Within r2SCAN, intermetallic Pd2Tl3 in P-3m1 is found to have a volume of 22.2 Å³/atom. Within HISS, ordered Mg0.6Hg0.4S0.2Se0.8 in R3m is found to have a volume of 26.5 Å³/atom.